substitutional silicon (Si_Ga) near the interface in an amorphous SiO2-on-InGaZnO4 stack, both layers amorphous (3.0 Å into the amorphous InGaZnO4 from interface 2, at a site bonded to 4 O) was studied in HSE06 (remark: one site in one model; shallow levels aren't counted), where its Fermi-level-independent charge state in the band gap of amorphous InGaZnO4 equals 1 e. An ordered monolayer of the amine C8H19N (R-NH2 → RNH2*, R = octyl) on bare WC(0001), ending in W (3.9 molecules per nm², 2 per cell) was studied in rev-vdW-DF2, where its tail gauche bond count equals 0 per cell, its mean number of surface anchoring bonds equals 1 per molecule and its mean bond length between adsorbate N and surface W equals 2.33 Å. Within PBEsol, the band of the C-C stretch of CH3 bonded to C (mixed with the symmetric N-C stretch of CH2 bonded to C and N; rock of CH3 bonded to C; the higher in wavenumber of 2 such; 5 modes per cell) at the reacting site after the step O-H* + Hf(NEt2)4 → O-Hf(NEt2)3* + HNEt2 on α-cristobalite SiO2(101) with 4.9 single silanols per nm² (1.6 nm² cell) (remark: the product may have lower forms) is found to have a bond length averaged over the stretching bonds of 1.521 Å. The band of the skeletal bend at CH bonded to two C and Ru (mixed with the antisymmetric Ru-C stretch of CH bonded to two C and Ru; one mode per cell) at the reacting site after the step O-H* + Ru(EtCp)(dmpd) → O-Ru(EtCp)* + Hdmpd (dmpd = 2,4-dimethylpentadienyl) on hydroxylated m-HfO2(-111) with 2.3 terminal and 2.3 bridging OH groups per nm² (1.3 nm² cell) was studied in r²SCAN+rVV10 (remark: not checked against measurements; the product may have lower forms), where its out-of-plane IR intensity per cell equals 7.5 km/mol. Ti(NMe2)4 adsorbed on fluorinated bixbyite In2O3(111), with 3.4 bridging F per nm² (coverage 0.56 per nm², intact) was studied in r²SCAN+rVV10 (remark: not checked against measurements; a bond of the surface opens), where its adsorption energy, defined as E(adsorbate/surface) − E(surface) − E(free adsorbate) equals -2.70 eV. Within r²SCAN, an O atom (bonded to 1 In, 1 Ga and 2 Zn; 3.31 Å from the defect) at interstitial H (charge +1; as a hydroxyl; nearest metals Ga at 2.6 Å, Zn at 2.6 Å, In at 2.7 Å, In at 2.7 Å and In at 2.7 Å) in amorphous InGaZnO_x (In/Ga/Zn molar ratio 2/3/1) (remark: not checked against measurements; a learned potential made the glass; the structure isn't a minimum in HSE06; includes a lasting rearrangement of the glass; without the cell's charged background, about 0.2 eV higher per unit of positive charge; with the core hole its sign may differ) is found to have an initial-state ΔBE(O 1s) vs. the O mean in the defect-free film of 0.07 eV and an initial-state O 1s core-level shift (CLS) from the same atom's binding energy in the pristine structure of 0.00 eV. Within r²SCAN, an O atom (bonded to 1 Ga and 2 Zn; 2.97 Å from the defect) at interstitial H (charge -1; as H on metal; nearest metals Zn at 1.7 Å, Zn at 1.7 Å, Ga at 2.6 Å, Ga at 3.0 Å and Zn at 3.4 Å) in amorphous ternary oxide containing gallium and zinc in a mole ratio of 1 to 1 (remark: such values missed their lab check; a learned potential made the glass; the structure isn't a minimum in HSE06; usually not the lowest form at this charge) is found to have a nuclear quadrupole coupling constant C_Q of ¹⁷O of 5.34 MHz and a η (EFG) of 0.51. Within r²SCAN, wurtzite ZnO alloyed with Li and Y at 8.33% and 8.33% of the cation sites, respectively (stress-free, one quasi-random Zn40Li4Y4O48 cell) (remark: the same calculation in r2SCAN+rVV10 missed its lab check) is found to have an ε∞,⊥ of 4.09 and an electronic dielectric constant along [0001] of 4.12. Within LAK on r²SCAN geometries, a Zn atom (bonded to 4 O; 3.15 Å from the defect) at an O vacancy (charge 0; the missing O was bonded to 2 Ga and 1 Zn; nearest metals Ga at 1.5 Å, Ga at 1.6 Å, Zn at 2.4 Å, Zn at 3.1 Å and Ga at 3.2 Å) in amorphous ternary oxide containing gallium and zinc in a mole ratio of 2 to 1 (remark: such values missed their lab check; a learned potential made the glass) is found to have a ⁶⁷Zn quadrupole coupling C_Q (eQV_zz/h) of -26.6 MHz. Within PBEsol ΔSCF on r²SCAN+rVV10 geometries, an O atom (in C9H21O3Ti; bonded to C and Ti; one of 3 alike) of the adsorbed product of the step Si-H* + Ti(OiPr)4 → Si-Ti(OiPr)3* + iPrOH on dimerized (100) surface of Si0.5Ge0.5 with (2×1) periodicity and one hydrogen atom adsorbed on each dimer atom (coverage 0.82 per nm²) (remark: its lab check passed, but had no case like this; one random arrangement of the alloy; the product may have lower forms) is found to have a binding energy Eb of the oxygen 1s level with respect to the vacuum level of the surface without adsorbates (calibrated to one measured line) of 536.19 eV. the second activated complex formed as H3PO4 splits the gallium–phosphorus bond of Ga(OH)2(H2O)-PH2 (a cluster mimicking GaP) in aqueous solution (2 further explicit waters, etchant at 1 mol/L, a path on which the metal first binds the new group; at this point: 2 H transfers) was studied in ωB97M-V/SMD//B3LYP-D4, where its Wiberg bond index of the Ga–P bond to the leaving group equals 0.78, its net atomic charge of the gallium centre from intrinsic atomic orbitals equals 1.17 e and its charge of the departing P atom in the intrinsic atomic orbital basis equals 0.00 e. An F atom (bonded to C, and to Al of the surface) of intact adsorbed hexafluorobutadiene on clean AlN(10-10) surface (coverage 1.08 per nm²) was studied in PBEsol ΔSCF on r²SCAN+rVV10 geometries (remark: not checked against measurements; at best metastable, as a reacted form is lower), where its ΔBE(F 1s) vs. F bonded to C at 1.35 Å in C4F6(g) equals -0.84 eV.